Computed values

crystal	symmetry	method	formation energy [eV/atom]
Sr<sub>3</sub>Hf<sub>2</sub>TaO<sub>9</sub>	P4/mmm	r2SCAN	-3.5